DFT results

r2SCAN+D4 predicts that Cd4Br3Cl5 (space group Pm, monoclinic) has an energy of mixing from CdBr2 and CdCl2 in the R-3m structure of 3.178 meV/atom.